| crystal | space group | case | functional | remark | result |
|---|---|---|---|---|---|
| α-Al2O3 | R-3c | N on O's site next to interstitial H, charge +1, C1 symmetry, local vibrational mode: the highest of 2, mainly a stretch of N-H | r2SCAN meta-GGA | - | harm. freq. 3301 cm⁻¹; harmonic frequency with the defect's H replaced by D 2404 cm⁻¹; localised-mode wavenumber in the harmonic approximation for ¹⁵N rather than ¹⁴N on the defect's N site 3294 cm⁻¹ |
| zinc-blende SiGe | F-43m | H–P defect pair (H_i–P_Si), an ordered alloy, charge 0, C3v symmetry, local vibrational mode: the highest of 2, mainly a stretch of P-H | PBEsol at r2SCAN's lattice | may depend on the cell's size and k-points; rough, as the stretch pulls hard on its neighbours | harm. freq. 1576 cm⁻¹ |
| gaseous AlI3⁻ | - | doublet, anion of: aluminium triiodide | ωB97X-D3(BJ) | - | harmonic frequency 1 of 6 (lowest to highest) 54 cm⁻¹; harmonic frequency 2 of 6 (lowest to highest) 55 cm⁻¹; harmonic frequency 3 of 6 (lowest to highest) 89 cm⁻¹; harmonic frequency 4 of 6 (lowest to highest) 257 cm⁻¹; harmonic frequency 5 of 6 (lowest to highest) 333 cm⁻¹; harmonic frequency 6 of 6 (lowest to highest) 333 cm⁻¹ |
| α-cristobalite SiO2(101) surface with 4.9 single silanol groups per nm² | - | band of the C-C stretch of CH bonded to two C and Hf (mixed with the bend of CH bonded to two C and Hf; C-C stretch of CH3 bonded to C; the 3rd highest in wavenumber of 3 such; 2 modes per cell) at the reacting site after the step O-H* + Hf(MeCp)2Me(OMe) → O-Hf(MeCp)2(OMe)* + CH4, lateral cell size 1.6 nm² | rev-vdW-DF2 | such values missed their lab check in r2SCAN+rVV10; the product may have lower forms | mean harmonic wavenumber weighted by IR intensity 1237 cm⁻¹ |
| baddeleyite (zirconium oxide) | - | H–Si defect pair (H_i–Si_Zr), charge -1, C1 symmetry, local vibrational mode: the 3rd highest of 6 | HSE06 at r2SCAN's lattice | its lab check passed, but had no case like this | harm. freq. 936 cm⁻¹ |
| monoclinic hafnium dioxide | P2_1/c | H–H defect pair (H_i–H_i), charge 0, C1 symmetry, local vibrational mode: the highest of 4, mainly a stretch of H-H | r2SCAN meta-GGA | - | harm. freq. 4283 cm⁻¹; wavenumber ν̃ in the harmonic approximation for ²H on both H sites of the defect 3030 cm⁻¹ |
| (0001)-oriented β-Si3N4 with 6.0 NH2 and 6.0 NH surface species per nm² | - | band of the antisymmetric N-H stretch of NH2 bonded to Si (one mode per cell) at the reacting site before the step N-HfCl3* + NH3 → N-HfCl2(NH2)* + HCl (earlier: HfCl4 binds at N-H and loses Cl as HCl), lateral cell size 1.5 nm² | DFT (PBEsol) | such values missed their lab check in r2SCAN+rVV10 | harm. freq. 3547 cm⁻¹ |
| adsorbate-free Si(100) with tilted dimers in a p(2×2) arrangement | - | band of the symmetric Si-C stretch of CH3 bonded to Si (one mode per cell) at the reacting site after the step SiMe3(NMe2) → SiMe3* + NMe2*, lateral cell size 1.2 nm² | rev-vdW-DF2 | the product may have lower forms | harm. freq. 603 cm⁻¹ |
| H-covered Ge(001)-2×1, with its top layer of Si | - | band of the bend of SiH bonded to two Ge (mixed with the bend of H bonded to two Si; the lower in wavenumber of 2 such; one mode per cell) at the reacting site after the step H* + H* → H2(g) (with both atoms from the first of two neighbouring top atoms that aren't dimerised (SiH-H and SiH-H); each site atom also has an outer H), 2.6 nm² cell | r2SCAN+rVV10 | the product may have lower forms | harm. freq. 397 cm⁻¹; harmonic vibrational frequency upon H-to-D isotopic substitution 285 cm⁻¹ |
| clean Si0.75Ge0.25(001)-2×1 | - | band of the rock of SiH3 bonded to Si (mixed with the motion of the slab's own bonds; 2 modes per cell) at the reacting site after the step SiH4(g) → SiH3* + H* (at the two atoms of one dimer (bare Si and bare Si)), lateral cell size 2.4 nm² | DFT (PBEsol) | the product may have lower forms | mean harmonic wavenumber weighted by IR intensity 489 cm⁻¹ |
| bixbyite In2O3 | Ia-3 | Al on In's site next to C on O's site, charge +4, C1 symmetry, local vibrational mode: the highest of 7 found about its light atoms, mainly a stretch of O-C | PBEsol at r2SCAN's lattice | its lab check passed, but had no case like this; further local modes may be missing | harm. freq. 1351 cm⁻¹ |
| 4H-SiC | P63mc | interstitial N, 4H polytype, charge +1, C1 but nearly Cs symmetry, local vibrational mode: the 2nd highest of 3, mostly of atoms other than the defect's N | r2SCAN meta-GGA | may lie within the host's longitudinal optical band | harm. freq. 997 cm⁻¹; ω_harm (one ¹²C → ¹³C, 1.32 Å from defect N) 970 cm⁻¹ |